DFT results

| Compound | Space group | Case | Theory | Theoretical E_gap [eV] |
|---|---|---|---|---|
| (010) orthorhombic Ag2CaF8Ge surface | No. 65 | 7.6 Å film | MS-B86bl | 2.41 |